ωB97X-D3(BJ) predicts that the gas-phase reaction HfCpCl3 + Si(OH)(NH2)3 → Hf(OSi(NH2)3)Cl3 + CpH (second reactant: a molecular model of a silanol on nitride; surface modeled: silicon nitride) (remark: the new group bends back onto the metal, which a surface may not allow) has a new Hf–O bond length in the first product of 1.96 angstrom, a Mayer bond index for the Hf-O bond formed in the first product of 1.05 and a Hirshfeld partial charge on the Hf atom of the first product of 0.66 e. rev-vdW-DF2 predicts that Al(CH3CH(CH3)O)(C2H5) adsorbed on Al-terminated Al3Ti(110) (remark: this method missed its lab check) has an E_form using solid Al and CH4, H2O and H2 gases as references of 0.92 eV. r2SCAN+rVV10 gives the coincidence interface of tetragonal MoSi2(110) with N-terminated wurtzite AlN(000-1) (periodic interface cell with 4:9 surface cells, 0.1° between the lattices, AlN strain -2.8% × -3.1%) (remark: the same calculation in r2SCAN missed its lab check; an idealized interface; a lower structure may exist) a thermodynamic work of adhesion of 4.41 J/m^2 and a work of separation along the original interface plane, each face keeping its interfacial atoms of 5.44 J/m^2. ωB97M-V/SMD//B3LYP-D4 predicts that the second transition state in the aqueous cleavage of the Si-Si bond of Si(SiH3)2(OH)-SiH3 (a cluster model of silicon) by HF with HCl (3 further explicit waters, etchant at 1 mol/L, its parts already together, associative path; at this point: Si-Si breaks and 2 H transfers) has a Wiberg bond index of the Si–Si bond to the leaving group of 0.09, an IAO charge on the central Si atom of 1.07 e and a q_IAO(leaving Si) of -0.21 e. HSE06-D3(BJ)//r2SCAN+rVV10 predicts that the reaction MoO2Cl* + H2 → MoHO2* + HCl on non-crystalline HfO2 with 6.7 OH nm⁻², on which O-H* + MoO2Cl2 → O-MoO2Cl* + HCl has taken place (surface cell area 1.19 nm²) (remark: not checked against measurements; one patch of a glass that a learned potential made; the gaseous product is hardly bound there) has a final-state energy with products adsorbed, relative to reactants at infinite separation of 1.21 eV. HSE06 on r2SCAN geometries predicts that an In atom (neighbours O at 2.01, 2.04, 2.12, 2.23 and 2.31 Å; nearest metal In at 3.27 Å; 2.28 Å from the defect) at an O vacancy (charge +1; the missing O was bonded to 3 In; nearest metals In at 2.0 Å, In at 2.1 Å, In at 2.3 Å, In at 3.3 Å and Ga at 3.6 Å) in amorphous In-Ga-Zn oxide (In:Ga:Zn = 3:1:1) (remark: not checked against measurements; a learned potential made the glass; it may ionize in a larger cell; this method's Ga and In couplings were 30 to 70% too small in two measured radicals; the isotropic part lacks core polarization; this form is never the stable one in HSE06) has an isotropic hyperfine interaction with the indium-115 nucleus of 175 MHz, a smallest-magnitude principal value of the ¹¹⁵In hyperfine tensor of 169 MHz, a second-strongest principal hyperfine coupling to the indium-115 nucleus of 170 MHz and a strongest principal hyperfine coupling to the indium-115 nucleus of 186 MHz. RPBE ΔSCF on r2SCAN+rVV10 geometries gives a P atom (in HP; bonded to H, and to O and 2 Ir of the surface) of reacted PH3 (split into HP (on Ir and O), OH (with O from the slab, with no bond to the surface) and H (on Ir)) on Ir(111)-(2×2) with 0.25 ML of O in fcc sites (θ = 0.98 nm⁻²) (remark: not checked against measurements; other products may be lower) a ΔEB(P 2p3/2) relative to P bound to 3 H in PH3(g), with the adsorbate-free work function φ added to the Fermi-referenced EB of -0.83 eV. PBEsol + defect scattering theory gives a Ti_i center in TiSi2 in Cmcm (displacing one Si atom from its lattice site) (remark: not checked against measurements; less reliable, as a host atom has left its site; another form may be the real one) an orientationally averaged specific residual resistivity (dilute limit) of 60.9 μΩ cm per at.%. transition-state theory on rev-vdW-DF2//r2SCAN+rVV10 gives the reaction Mo(CO)6 → Mo(CO)5* + CO* at a full inhibitor layer of 3-hexyne (bound by hexyne → C6H9* + ½ H2; 3.4 per nm²) on pristine W(110) (1.48 nm² supercell, gas pressure 10 Pa) (remark: not checked against measurements; a structure isn't fully relaxed; from a constrained structure, not a true saddle; with estimated vibrations) a kB T² d ln k/dT for the reaction from the adsorbed state at 250 °C of 2.34 eV, a log10 k_fwd (k_fwd in s⁻¹, adsorbed reactant) at 250 °C of -12.6 and a log10 of the forward turnover frequency in s⁻¹ at 250 °C, neglecting the reverse reaction of -22.5. PBE0-D3(BJ)//ωB97X-D3(BJ) predicts that gaseous PGMEA (name: 1-methoxy-2-propyl acetate) (remark: not checked against measurements) has an adiabatic IE with rearrangement upon ionization of 8.15 eV. r²SCAN predicts that amorphous indium gallium zinc oxide (In:Ga:Zn = 2:2:1 in atomic ratio) with interstitial hydrogen (defect charge -1, H lying 2.49 Å from the closest O and bound to In at 1.80 and 1.85 Å and to Zn at 2.21 Å) (remark: a learned potential made the glass; this method's wavenumbers just missed their lab check) has a frequency of the highest harmonic H mode of 1886 cm^-1 and a Bader charge of H of -0.45 e. rev-vdW-DF2 predicts that CH3N(CH2)CH3* -> CH3N(CH)CH3* + H* on δ-Ni2Si(100) with Ni termination, in the b < a < c setting has a C-H separation at the saddle point for the dissociating bond of 1.80 angstrom, a magnitude of the imaginary frequency at the transition state in the rigid-slab approximation of 549 cm^-1, a Bader charge on the adsorbate in the transition state (net) of -0.13 e and a ZPE correction to Ea,fwd of -0.14 eV.